Formula  Case  Functional  Remark  IAO atomic charge of silicon in the electronic ground state [e]
SiO2-on-silicon system with (001) substrate orientation  Si atom (bonded to 1 H at 1.48 Å and 3 Si at 2.33 to 2.34 Å; bonded to the added H; 1.9 Å into the Si from the interface) at P on Si's site with added H (charge 0; 3.2 Å into the Si from the interface) in a stack  HSE06 hybrid DFT  one small model of the interface  0.01